Calculated properties

MoRu (11-20) surface (space group No. 187), film 6.8 angstroms in thickness | DFT (PBE) | N(E) within ~0.2 eV of E$_F$ 1.197 states/eV per atom
WCrAl10 (space group P312), Ge substituting for Al (site 2 of 5), 1 in 30 | DFT (PBEsol) (remark: doubtful: it includes the strain energy of another functional's geometry) | substitution energy E$_{sub}$ 0.69 eV
TaReS$_2$Te$_2$ (110) surface (space group No. 44), film 15.3 angstroms in thickness | DFT (PBE) | computed E$_g$ 0.00 eV
BeGa$_2$Ti$_3$ (space group No. 164) | DFT (PBE) | computed E$_g$ 0.00 eV
L12 Ni$_3$Pd | MACE-MPA-0 (machine-learned potential) (remark: without LO-TO splitting) | highest phonon wavenumber at q = 0 (without LO–TO splitting) 241 cm⁻¹
V$_3$B$_4$ (100) surface (space group No. 71), film 7.4 angstroms in thickness | DFT (PBEsol) | surface energy γ 4.14 J m-2
SnSi$_5$C$_6$ (space group No. 157), neutral vacancy on the Si sublattice (site 1 of 2), periodic cell with 36 atoms | DFT (PBE) | average nearest-neighbor outward relaxation at the defect site 0.146 Å | largest atomic shift in the host crystal 0.239 Å
ordered Al$_{0.75}$In$_{0.25}$Sb (space group No. 215), Ge substitutional on Sb, Ge doping level: 12.5% | r2SCAN meta-GGA | lattice parameter a 6.216 Å | mean dopant-site bond length (CN = 4) 2.534 Å | volume change per atom -2.661 %